Ag4Mg2Sr(100) surface [I4/mmm], 3.6 Å film
functional: r²SCAN
avg. NN distance rNN: 2.844 angstrom
film thickness measured between the outermost atomic centers: 2.715 angstrom
minimum interatomic distance: 2.715 angstrom

Ag3Ni2PtO6 [C2/m], V_Ag[0] (site 1 of 2), 36-atom cell
functional: PBEsol+DMFT
long-time d-shell moment in the paramagnet (maximum over sites): 1.829 μB
largest unscreened (instantaneous) d-shell local moment: 1.880 μB

Pt3RhCa2Si4 [C222], As_Si (site 3 of 3), 1 in 12
functional: GGA-PBEsol
electronic DOS in a window of about ±0.4 eV centered on the Fermi energy: 0.397 states/eV per atom

NbHfN2 [Pbcm], Hf_Nb[0], 32-atom cell
functional: GGA-PBEsol
electronic DOS in a window of about ±0.4 eV centered on the Fermi energy: 0.315 states/eV per atom

Bi4InBa [F-43m]
functional: BEEF-vdW
remark: doubtful
electronic DOS in a window of about ±0.4 eV centered on the Fermi energy: 0.572 states/eV per atom

Sc5Si2Sb [Fmmm]
functional: r²SCAN
electronic DOS in a window of about ±0.4 eV centered on the Fermi energy: 1.100 states/eV per atom

K2RuBr6 [Fm-3m], Cl substituting for Br, 1 in 24
functional: LDA
electronic DOS in a window of about ±0.4 eV centered on the Fermi energy: 0.540 states/eV per atom
electron spin polarization in an energy window around EF: -57.72 %
net spin magnetisation per cell: 8 μB
highest spin moment of any atom: 1.395 μB

ordered Mg2Si0.5Ge0.5O4 [Pmc21]
functional: GGA-PBEsol
average volume per atom: 10.6 Å³/atom

Si [P21/m], V_Si[0] (site 1 of 9), 36-atom cell, from the pure elements
functional: GGA-PBEsol
remark: doubtful: the cell, or its vacuum, may be too small for this result
formation energy: 2.13 eV

Mo10Nb5Zr [I41/amd], far pair
functional: HSE
electronic DOS in a window of about ±0.4 eV centered on the Fermi energy: 0.532 states/eV per atom

Sc3Sb2S [P-3m1]
functional: GGA-PBEsol
second-order elastic constant C33: 127.8 GPa
second-order elastic constant C44: 68.10 GPa
isotropic Poisson ratio (VRH): 0.262
polycrystalline longitudinal sound velocity: 5.221 km s⁻¹
speed of sound (shear waves, polycrystal): 2.963 km s⁻¹
ΘD (elastic): 351.3 K

CuRhMg5 [C2/m]
functional: SOGGA
electronic DOS in a window of about ±0.4 eV centered on the Fermi energy: 0.408 states/eV per atom

Sn2NiCu2Au(100) surface [C2/m], 13.0 Å film
functional: HSE03
calculated band gap Eg: 0.00 eV

W3NbSe4Te4 [P3m1], W_Se[0] (site 2 of 4), 36-atom cell
functional: HSE
electronic DOS in a window of about ±0.4 eV centered on the Fermi energy: 0.276 states/eV per atom

NiLa2GeO6 [C2/m], Li_i[0], 30-atom cell
functional: r²SCAN
remark: not the ground state
largest atomic shift in the host crystal: 0.552 angstrom

enargite Cu3AsS4, Pd_As, 1 in 4
functional: HSE
calculated largest gap near EF: 0.250 eV
calculated highest occupied to lowest unoccupied eigenvalue gap: 0.000 eV
measured: undoped Cu3AsS4 (enargite, Pmn21): band gap 1.28 eV

RuV2 [P-3m1]
functional: PBEsol+DMFT
long-time d-shell moment in the paramagnet (maximum over sites): 0.160 μB
largest unscreened (instantaneous) d-shell local moment: 1.864 μB
m*/m_band: 1.258

In3HgZn2P3S3 [Cm]
functional: HSE
average volume per atom: 23.9 Å³/atom

InBi2Se4 [R-3m]
functional: LDA+SOC
average volume per atom: 25.9 Å³/atom

BiTlRbCs(010) surface [Imm2], 9.4 Å film
functional: r²SCAN
γ_surf: 0.24 J m-2

Bi2Ni2ZrMg(110) surface [I-42d], 8.7 Å film
functional: HSE12s
E_vac − E_VBM: 3.98 eV

ordered Al0.75Ga0.25P0.25As0.75 [Cm]
functional: GGA-PBEsol
average volume per atom: 22.2 Å³/atom

BeHgS2 [I-42d], Ag substituting for Be, 1 in 8
functional: mBJ
remark: doubtful
net spin magnetisation per cell: 1 μB

Al6GaBN8 [F-43m], B_N[0] (next to 1 B), 32-atom cell, from the pure elements
functional: MACE-MPA-0 (machine-learned potential)
formation energy: 5.00 eV

Ti4As3 [I-43d], As_Ti[0], 28-atom cell
functional: HSE
electronic DOS in a window of about ±0.4 eV centered on the Fermi energy: 0.489 states/eV per atom

Ir5Ti4Sc [P4/mmm]
functional: r²SCAN
heat of formation: -0.97 eV per atom

L12 CuAu3, Ge_Cu, 1 in 8
functional: r²SCAN
substitution energy E_sub: 0.90 eV

MoTa2CN2 [Pm]
functional: r²SCAN
average volume per atom: 11.4 Å³/atom

Cd2Zn3STe4 [R3m], (11-20) surface, 6.5 Å film
functional: r²SCAN
E_vac − E_VBM: 5.64 eV

AuPdBaGe2 [Cmme], Sr_Ba, 1 in 6
functional: rev-vdW-DF2
electronic DOS in a window of about ±0.4 eV centered on the Fermi energy: 0.501 states/eV per atom

Al3Pt2 [P-3m1], Zr_Pt, 1 in 18
functional: GGA-PBEsol
electronic DOS in a window of about ±0.4 eV centered on the Fermi energy: 0.267 states/eV per atom

SnAu3 [Cmcm]
functional: SG4
electronic DOS in a window of about ±0.4 eV centered on the Fermi energy: 0.398 states/eV per atom